Computed values

PBE0 predicts that ScGa₂YN₄ in Pmm2 has a computed smallest valence-to-conduction band gap at the same k-point of 3.979 eV and a median optical transition energy of 7.924 eV. r2SCAN+D3(BJ) gives ScPS₄ (scandium thiophosphate) in P1̄ (-0.75% (001) biaxial strain) a longest P–neighbour distance in the first coordination sphere of 2.051 Å and an out-of-plane strain normal to (001) of 0.538 %. r2SCAN+rVV10 gives ordered Sb₂Se₀.₅S₀.₅ in P3̄m1 a cell volume per atom of 27.5 Å3/atom. PET-OMAD-S (machine-learned potential) gives Ti2InGe in P4/mmm (remark: without LO-TO splitting) a maximum zone-center phonon frequency (no LO-TO splitting) of 271 cm⁻¹. hybrid DFT (HSE06) gives Ca₄H₆BrCl in C2/m (uniaxial strain ∥ [010]: +3%) a cell length a of 15.05 Å, a b-axis length of 3.995 Å, a unit-cell parameter c of 6.649 Å, a ρ_calc of 2.619 g/cc, a mean nearest-neighbor separation of 2.417 Å and a d_min(Cl–first shell) of 3.020 Å. DFT-PBEsol gives GaP (gallium monophosphide) in R3̄m (+3% shear deformation between [112̄0] and [11̄00]) (remark: doubtful) a mean clamped-ion dielectric constant of 12.66 and a directionally averaged long-wavelength refractive index of 3.558. When unstrained GaP (F-43m) is measured, the electronic permittivity is 9.11 (300 K) and the refractive index is 3.31 (visible). r2SCAN+D3(BJ) gives C6H2I2N2O in P212121 (remark: doubtful) a cell length a of 4.400 Å, a b-axis length of 6.960 Å and a unit-cell parameter c of 27.31 Å. PET-OMat-S (machine-learned potential) predicts that CoNi2Cd in P4/mmm has a cell volume per atom of 13.0 Å3/atom. DFT (r2SCAN) predicts that Ba5Ga5Al in P-6m2 has a ΔEf of -0.43 eV atom⁻¹. MACE-MPA-0 (machine-learned potential) predicts that CoPtNi₂Si₄ in I4mm has a cell volume per atom of 12.4 Å3/atom. rVV10 predicts that C₁₄H₁₂F₄I₂N₂ in P2₁/c has a computed E_gap of 3.05 eV. PET-OMAD-S (machine-learned potential) predicts that ordered Cd₀.₁₂₅Hg₀.₁₂₅Zn₀.₇₅Te in Cm (uniaxial strain ∥ [010]: -1.5%) has an elastic strain energy of 1.071 meV/atom and a uniaxial stress σ (positive in tension) of -0.780 GPa.